{"compound": "magnesium–rhodium neutral-atom pair in isolation", "system": "collision: head-on, energy: CM frame, electronic state: lowest found", "method": "scalar-relativistic ωB97M-V", "remark": "not checked against measurements", "distance of closest approach (at 1000 eV) [Å]": 0.507, "distance of closest approach (at 3000 eV) [Å]": 0.3375}
{"compound": "chromium–krypton neutral-atom pair in isolation", "system": "collision: head-on, energy: CM frame, electronic state: lowest found", "method": "scalar-relativistic CCSD(T)", "remark": "not checked against measurements", "distance of closest approach (at 1 eV) [Å]": 2.256, "distance of closest approach (at 3 eV) [Å]": 1.964, "distance of closest approach (at 30 eV) [Å]": 1.350, "distance of closest approach (at 100 eV) [Å]": 1.051, "distance of closest approach (at 300 eV) [Å]": 0.806, "distance of closest approach (at 1000 eV) [Å]": 0.564}
{"compound": "lithium–titanium neutral-atom pair in isolation", "system": "collision: head-on, energy: CM frame, electronic state: lowest found", "method": "scalar-relativistic MP2", "remark": "not checked against measurements", "distance of closest approach (at 1 eV) [Å]": 1.905, "distance of closest approach (at 3 eV) [Å]": 1.536, "distance of closest approach (at 10 eV) [Å]": 1.158, "distance of closest approach (at 30 eV) [Å]": 0.900, "distance of closest approach (at 100 eV) [Å]": 0.629, "distance of closest approach (at 300 eV) [Å]": 0.4179}
{"compound": "xenon–lead neutral-atom pair in isolation", "system": "collision: head-on, energy: CM frame, electronic state: lowest found", "method": "scalar-relativistic MP2", "remark": "not checked against measurements; lacks spin-orbit coupling, which matters here", "distance of closest approach (at 1 eV) [Å]": 2.605, "distance of closest approach (at 3 eV) [Å]": 2.340, "distance of closest approach (at 10 eV) [Å]": 2.005, "distance of closest approach (at 30 eV) [Å]": 1.683, "distance of closest approach (at 100 eV) [Å]": 1.341}
{"compound": "nitrogen–strontium neutral-atom pair in isolation", "system": "collision: head-on, energy: CM frame, electronic state: lowest found", "method": "scalar-relativistic Hartree-Fock", "remark": "not checked against measurements", "distance of closest approach (at 1000 eV) [Å]": 0.412, "distance of closest approach (at 3000 eV) [Å]": 0.2637}
{"compound": "arsenic–niobium neutral-atom pair in isolation", "system": "collision: head-on, energy: CM frame, electronic state: lowest found", "method": "scalar-relativistic MP2", "remark": "not checked against measurements", "distance of closest approach (at 1 eV) [Å]": 1.778, "distance of closest approach (at 3 eV) [Å]": 1.717, "distance of closest approach (at 10 eV) [Å]": 1.582, "distance of closest approach (at 30 eV) [Å]": 1.376, "distance of closest approach (at 100 eV) [Å]": 1.107, "distance of closest approach (at 300 eV) [Å]": 0.854}
{"compound": "an isolated pair of neutral In and Xe atoms", "system": "lowest electronic state found, head-on collision, by centre-of-mass energy", "method": "scalar-relativistic r²SCAN", "remark": "not checked against measurements", "distance of closest approach (at 1 eV) [Å]": 2.623, "distance of closest approach (at 3 eV) [Å]": 2.307, "distance of closest approach (at 10 eV) [Å]": 1.943, "distance of closest approach (at 30 eV) [Å]": 1.613, "distance of closest approach (at 100 eV) [Å]": 1.273, "distance of closest approach (at 300 eV) [Å]": 1.007}
{"compound": "titanium–indium neutral-atom pair in isolation", "system": "collision: head-on, energy: CM frame, electronic state: lowest found", "method": "scalar-relativistic LDA", "remark": "not checked against measurements", "distance of closest approach (at 1000 eV) [Å]": 0.603, "distance of closest approach (at 3000 eV) [Å]": 0.4171}